crystal	functional	remark	standard deviation over sites of the reaction energy for filling the O vacancy from ½F<sub>2</sub> (charge 0 when empty, +1 when filled, Fermi level at the CBM) [eV]
F occupying the oxygen site in amorphous 10:1:1 In-Ga-Zn oxide	HISS	a learned potential made the glass; not checked against measurements; the sites that gave a value needn't be typical	0.66